| Formula | Symmetry | Theory | Optical anisotropy Δn (589 nm) | Refractive index at 589 nm | Calculated optical absorption edge minus bandgap [eV] |
|---|---|---|---|---|---|
| SiClF2 | P-1, triclinic | an independent-particle absorption spectrum (r2SCAN+rVV10, shifted to HSE06's gap) | 0.206 | 1.70 | 0.02 |
| BaHgS2 | R-3m, rhombohedral | an independent-particle absorption spectrum (r2SCAN+rVV10, shifted to HSE06's gap) | 0.506 | 2.06 | 0.65 |